Computed values

crystal  symmetry  case  theory  remark  energy of formation [eV per atom]
HfV3Ga2C2  P3m1, trigonal  -  PET-OMAD-S (machine-learned potential)  -  -0.59
CsRbCu2F6  I422  -  HSE06  -  -2.10
PbHg3S2Se2  Pmm2  Aem2 order  PET-OMAD-S (machine-learned potential)  -  -0.21
Ta3TiW2C3  P3m1, trigonal  -  BEEF-vdW  -  -0.47
WMoTe4  Cmm2, orthorhombic  -  HSE06  doubtful: it includes the strain energy of another functional's geometry  -0.22
Li4SnSiS6  Cm, monoclinic  -  r2SCAN+SOC  doubtful: it includes the strain energy of another functional's geometry  -1.13
Ca7In3O2  Cmmm, orthorhombic  -  PBEsol  -  -1.32
Cr2GeN  P6_3/mmc, hexagonal  -  r2SCAN  -  -0.30